{"compound": "α-cristobalite SiO2(101) with 4.9 single silanols per nm²", "system": "O atom (in C2H5Cl2HfO2; bonded to C and Hf; accepting an H bond from O) of the adsorbed product of the step O-HfCl3* + glycol → O-HfCl2(OCH2CH2OH)* + HCl (earlier: HfCl4 binds at O-H and loses Cl as HCl), coverage 0.61 per nm²", "method": "PBEsol ΔSCF on r2SCAN+rVV10 geometries", "remark": "not checked against measurements; the product may have lower forms", "core-level O 1s binding-energy shift (relative to O bonded to H and C in gaseous glycol, the mean over its unlike such atoms) [eV]": -1.39}
{"compound": "gas-phase dissociative electron attachment e⁻ + SiH2Me → SiH2 + CH3⁻", "method": "PBE0-D3(BJ)//ωB97X-D3(BJ)", "remark": "not checked against measurements", "0 K thermochemical limit for the reaction [eV]": 3.00}
{"compound": "adsorbate-free Co(0001) surface", "system": "ordered monolayer of the phosphonic acid C8H19O3P (R-PO(OH)2 → RPO3* + H2, R = octyl), coverage 3.81 molecules nm⁻², 1 per surface cell", "method": "optB88-vdW on rev-vdW-DF2 geometries", "remark": "not checked against measurements; uncertain by about 0.2 μB", "change in the ferromagnetic slab's spin magnetic moment on monolayer formation [μB per molecule]": 0.1}
{"compound": "O-precovered Ru(0001) (0.25 ML, hcp sites, 2×2)", "system": "C atom (bonded to 3 H and C; one of 2 alike) of intact adsorbed Ru(EtCp)2, θ = 0.99 nm⁻²", "method": "r2SCAN ΔSCF on r2SCAN+rVV10 geometries", "remark": "its lab check passed, but had no case like this; the hole is probably overscreened in this small cell", "C 1s BE (vs. E_F, one-point calibration to experiment) [eV]": 284.86}
{"compound": "clean Si0.25Ge0.75(001)-2×1", "system": "band of the antisymmetric deformation of SiH3 bonded to Si (mixed with the scissor of SiH2 bonded to two Si; 3 modes per cell) at the reacting site after the step Si2H6(g) → Si2H5* + H* (at the two atoms of one dimer (bare Si and bare Si)), 2.5 nm² cell", "method": "GGA-PBEsol", "remark": "not checked against measurements; the product may have lower forms; rough, from few k-points", "IR intensity per cell summed over both in-plane directions [km/mol]": 200}
{"compound": "amorphous indium gallium oxide with an atomic In:Ga ratio of 1:1", "system": "O atom (bonded to 2 In and 1 Ga; 2.56 Å from the defect) at interstitial H (charge -1; as H on metal; nearest metals Ga at 1.6 Å, Ga at 2.0 Å, Ga at 2.8 Å, In at 3.2 Å and In at 3.2 Å)", "method": "HSE06 on r2SCAN geometries", "remark": "such values missed their lab check; a learned potential made the glass; usually not the lowest form at this charge", "C_Q(¹⁷O) [MHz]": 5.68}
{"compound": "beta-silicon nitride", "system": "As-on-N substitution (As(N)), charge +2, on the N site with 3 Si at 1.73 Å, atom: Si with 3 N at 1.69 to 1.70 Å and 1 As at 2.24 Å, 2.2 Å from the defect", "method": "r2SCAN ΔSCF", "remark": "such values missed their lab check; the frozen core may make Si's shifts 10 to 20% too large", "Si 2p XPS chemical shift relative to the defect-free host [eV]": 0.81, "initial-state contribution to the Si 2p core-level shift relative to the perfect crystal [eV]": 1.04, "ΔE_B(Si 2p) due to final-state effects (vs. the pristine host) [eV]": -0.23}
{"compound": "pristine α-Al2O3(0001)", "system": "etch step *OH + *OH → *O + H2O(g) (H2O forming from OH and a neighbouring OH; once the site has reacted with 2 HCl), surface area of 1.37 nm² per cell", "method": "RPBE//r2SCAN+rVV10", "remark": "not checked against measurements; the initial surface may have a lower form", "ΔE_rxn (to separated products) [eV]": 1.61, "ΔE to the adsorbed final state, prior to desorption [eV]": 1.09}